DFT results

yttrium iron silicide (YFeSi) [P4/nmm] was studied in anisotropic Eliashberg theory in PBEsol, where its superconducting temperature by anisotropic Eliashberg theory equals 0.5 K.